{"formula": "BeGeAs₂", "sg": "I4̄2d, tetragonal", "case": "carriers: holes", "xc": "HSE06", "hole mass in HSE06, in the lightest direction [mₑ]": 0.34, "hole mass in HSE06, in the heaviest direction [mₑ]": 0.37, "assured density-of-states mass of the holes in HSE06 [mₑ]": 0.41, "complexity factor of the holes in HSE06": 1.3, "assured complexity factor of the holes in HSE06": 1.3, "least vertical distance from the holes' band to the next, near its edge, in HSE06 [eV]": 0.03}
{"formula": "In₃AsP₂", "sg": "Imm2, orthorhombic", "case": "carriers: holes", "xc": "HSE06", "hole mass in HSE06, in the lightest direction [mₑ]": 0.30, "hole mass in HSE06, in the heaviest direction [mₑ]": 0.77, "assured density-of-states mass of the holes in HSE06 [mₑ]": 0.52, "complexity factor of the holes in HSE06": 1.2, "assured complexity factor of the holes in HSE06": 1.2, "least vertical distance from the holes' band to the next, near its edge, in HSE06 [eV]": 0.04}
{"formula": "AgOF", "sg": "P21/c", "case": "carriers: holes", "xc": "HSE06", "hole mass in HSE06, in the lightest direction [mₑ]": 1.03, "hole mass in HSE06, in the heaviest direction [mₑ]": 2.24, "assured density-of-states mass of the holes in HSE06 [mₑ]": 1.64, "complexity factor of the holes in HSE06": 1.1, "assured complexity factor of the holes in HSE06": 1.1, "least vertical distance from the holes' band to the next, near its edge, in HSE06 [eV]": 0.21}
{"formula": "germanium(IV) selenide (GeSe₂)", "sg": "I4̄2d, tetragonal", "case": "carriers: holes", "xc": "HSE06", "hole mass in HSE06, in the lightest direction [mₑ]": 0.50, "hole mass in HSE06, in the heaviest direction [mₑ]": 1.01, "assured density-of-states mass of the holes in HSE06 [mₑ]": 0.72, "complexity factor of the holes in HSE06": 0.9, "assured complexity factor of the holes in HSE06": 0.9, "least vertical distance from the holes' band to the next, near its edge, in HSE06 [eV]": 0.29}